Computed values

When Sb-substituted anatase TiO2 (I41/amd) ([Sb] = 1.8×10²¹ cm⁻³, 6.25% of Ti sites) (periodic charge-neutral doping, pristine r2SCAN lattice constants, SOC not included) is calculated with HSE06 on r²SCAN geometries (remark: this method missed its lab check), the optical m* for n-type carriers is 0.974 m_0 and the Drude plasma frequency is 1.61 eV.
We ran HSE06 on r²SCAN geometries on the 3C polytype of SiC (F-43m) with selenium substituting for 6.25% of the carbon at a dopant density of 3.0×10²¹ cm⁻³ (periodic charge-neutral doping, pristine r2SCAN lattice constants, SOC not included) (remark: this method missed its lab check) and found that its optical m* for n-type carriers is 0.425 m_0 and its Drude plasma frequency is 4.43 eV.